DFT results

LAK predicts that GeSb2S4 in R-3m has a volume per atom of 24.7 A^3/atom. r2SCAN+rVV10 gives Mg₄YbSrSb₄ in P2/m, #10 (remark: 4f levels left out) a theoretical band-gap energy of 0.92 eV. PBEsol+U gives Mn₃CoLi₂O₈ in R3m, #160 (+1% biaxial strain in the (0001) plane) a theoretical band-gap energy of 0.45 eV. MACE-MPA-0 (machine-learned potential) gives In2Si3O9 in P63/mcm a volume per atom of 12.8 A^3/atom.